{"compound": "MgO", "space_group": "Fm-3m", "system": "Li on Mg's site next to N on O's site, charge +3, spin 1/2, about Cs symmetry, nucleus: Mg with 6 O at 2.03 to 2.38 Å, 3.3 Å from the atom with the most spin, mean of 2 alike", "method": "PBEsol on HSE06 geometries", "remark": "the isotropic part lacks core polarization", "A_iso(²⁵Mg) [MHz]": -0.53, "anisotropic ²⁵Mg hyperfine coupling constant b (A∥ = a + 2b) [MHz]": -0.22}